Simulation summary

the gas-phase dissociative ionization e⁻ + W(CO)4(NH3) → W(CO)4⁺ + NH3 + 2 e⁻; ωB97M-V//ωB97X-D3(BJ) (remark: not checked against measurements; far from the other functionals); thermochemical threshold Eth(0 K) 9.34 eV
gas-phase ion-pair formation e⁻ + Ni(CO)3(thf) → Ni(CO)3⁻ + THF⁺ + e⁻, thf: tetrahydrofuran; ωB97M-V//ωB97X-D3(BJ) (remark: not checked against measurements); thermochemical threshold Eth(0 K) 8.70 eV
electron-impact cracking of GeBr2I gas to GeBrI⁺ + Br + 2e⁻; PBE0-D3(BJ)//ωB97X-D3(BJ) (remark: not checked against measurements); thermochemical threshold Eth(0 K) 10.87 eV
gas-phase dissociative ionization e⁻ + SnEt2Cl2 → SnEtCl2 + C2H5⁺ + 2 e⁻; PBE0-D3(BJ)//ωB97X-D3(BJ) (remark: not checked against measurements); thermochemical threshold Eth(0 K) 10.73 eV